Simulation summary

| Crystal | Space group | Case | Functional | Remark | Highest Γ-point phonon frequency [cm-1] |
|---|---|---|---|---|---|
| CoZn<sub>2</sub>Al<sub>6</sub> | P-62m | - | SevenNet-0 (machine-learned potential) | doubtful: it relaxed to a cell whose proportions differ from the given one's by over 8%; without LO-TO splitting | 261 |
| CaAu<sub>2</sub>AgZn<sub>2</sub> | P-3m1 | -3% biaxial (0001) strain at constant perpendicular cell length | PBEsol | without LO-TO splitting | 219 |
| TaTi<sub>3</sub>C<sub>2</sub> | Pm | - | PET-OMat-S (machine-learned potential) | without LO-TO splitting | 686 |
| CaZnIn | I4/mmm | - | PBEsol | without LO-TO splitting | 179 |